DFT results

Compound	Symmetry	Method	Result
InGa₃Sb₄	P4̄3m	r2SCAN+rVV10	theoretical density 5.62 g cm⁻³; decomposition energy (negative if stable) 14 meV atom⁻¹; cohesion energy 3.06 eV atom⁻¹
Ti₂O₃(HF)(OH)F·2H₂O	P1̄	r2SCAN+rVV10	theoretical density 2.66 g cm⁻³; decomposition energy (negative if stable) 32 meV atom⁻¹; cohesion energy 4.76 eV atom⁻¹
Sr3Y68U2Mo11O144	P-1	r2SCAN	theoretical density 5.42 g cm⁻³; decomposition energy (negative if stable) 30 meV atom⁻¹; cohesion energy 6.91 eV atom⁻¹; DOS at the Fermi level 0.00 per eV per atom
CsTi₂W₇Si₁₈N₃₆	P6̄m2	r2SCAN	V/N 13.4 Å^3/atom
Na₃Ti₃Mo₄Si₄N₁₆	P3̄m1	r2SCAN	magnetization M 0.00 μ_B/atom
Y₃Sc₂Ga₃O₁₂	Ia3̄d	PBEsol	heat of formation -3.06 eV atom⁻¹
K₄SnSe₄	P4̄3n	r2SCAN+rVV10	V/N 33.8 Å^3/atom
SrNi₂V₂O₈	R3̄	r2SCAN+U	compression modulus 85 GPa